First-principles data

the gas-phase oxidative addition Ru(CO)3 + HF → RuHF(CO)3 | transition-state theory with Eckart tunneling on ωB97M-V//ωB97X-D3(BJ) (remark: this method missed its lab check on rates; overstated, as the saddle lies below the reactants; may be far slower at low pressure) | log10 of the rate constant in cm³ molecule⁻¹ s⁻¹ (100 °C, high-pressure limit) -11.5 | log10 of the rate constant in cm³ molecule⁻¹ s⁻¹ (200 °C, high-pressure limit) -11.9 | log10 of the rate constant in cm³ molecule⁻¹ s⁻¹ (300 °C, high-pressure limit) -12.1 | log10 of the rate constant in cm³ molecule⁻¹ s⁻¹ (400 °C, high-pressure limit) -12.2
Mo(N(CH₃)₂)3 adsorbed on Mo(321) precovered with 13.2 O per nm², in-plane cell area 1.67 nm² | optB88-vdW//rev-vdW-DF2 (remark: the same calculation in rev-vdW-DF2 missed its lab check on clean surfaces; the layer has a lower arrangement that the search missed) | formation energy (against Mo(s), CH4(g), NH3(g) and H2(g)) 2.54 eV
anatase TiO₂ (No. 141), Cr replacing Ti, charge 0, spin 1, about C2v symmetry, nucleus: Ti with 6 O at 1.94 to 1.98 Å, 3.75 Å from the atom with the most spin, mean of 2 alike | HSE06 (remark: hardly checked against measurements for such a metal) | principal ⁴⁷Ti hyperfine value (smallest in size) 0.60 MHz | principal ⁴⁷Ti hyperfine value (middle in size) 0.75 MHz | principal ⁴⁷Ti hyperfine value (largest in size) 0.88 MHz | core-polarization part of the isotropic ⁴⁷Ti hyperfine coupling 0.06 MHz
gas-phase dissociative ionization e⁻ + Si(OMe)3(dmae) → Si(OMe)2(dmae)⁺ + OCH3 + 2 e⁻, dmae: 2-dimethylaminoethoxo | ωB97M-V//ωB97X-D3(BJ) (remark: not checked against measurements) | thermochemical threshold energy at 0 K 8.93 eV